DFT results

* CHOH* → CH* + OH* over the Si-terminated (011) facet of IrSi (b < a < c): harmonic transition-state theory on rev-vdW-DF2 (remark: this method missed its lab check on barriers) log10 of the forward rate constant in s⁻¹ at 200 °C 12.0, log10 of the forward rate constant in s⁻¹ at 300 °C 12.1, log10 of the forward rate constant in s⁻¹ at 400 °C 12.2, 300 °C reverse rate constant per site at unit coverages, log10(k/s⁻¹) 4.8
* hydroxylated rutile SnO2(110), with 4.7 terminal OH and 4.7 bridging OH per nm²: HSE06//r2SCAN+rVV10 (remark: a thin slab's edges, which may be those of its other face) valence band edge position vs. vacuum -8.38 eV, conduction-band minimum (CBM) referenced to vacuum -5.00 eV